{"formula": "Y4AsS3", "sg": "I4/mmm", "xc": "DFT (PBEsol)", "elastic tensor component C33 [GPa]": 242.4, "elastic tensor component C44 [GPa]": 31.63, "Hill-averaged Poisson ratio": 0.269, "polycrystalline longitudinal sound velocity [km/s]": 5.718, "polycrystalline transverse sound velocity [km/s]": 3.216, "elastic-constant Debye temperature T_D [K]": 384.7}
{"formula": "NaCuC2", "sg": "P4/mmm", "xc": "rev-vdW-DF2", "elastic tensor component C33 [GPa]": 431.9, "elastic tensor component C44 [GPa]": 2.91, "Hill-averaged Poisson ratio": 0.291}
{"formula": "Ag2HgSbTe4", "sg": "I-42m", "xc": "DFT (PBEsol)", "elastic tensor component C33 [GPa]": 48.61, "elastic tensor component C44 [GPa]": 12.39, "Hill-averaged Poisson ratio": 0.411, "polycrystalline longitudinal sound velocity [km/s]": 2.913, "polycrystalline transverse sound velocity [km/s]": 1.131, "elastic-constant Debye temperature T_D [K]": 118.4}
{"formula": "V2MoAu", "sg": "P4/nmm", "xc": "DFT (PBEsol)", "elastic tensor component C33 [GPa]": 290.5, "elastic tensor component C44 [GPa]": 66.95, "Hill-averaged Poisson ratio": 0.347, "polycrystalline longitudinal sound velocity [km/s]": 5.253, "polycrystalline transverse sound velocity [km/s]": 2.541, "elastic-constant Debye temperature T_D [K]": 348.2}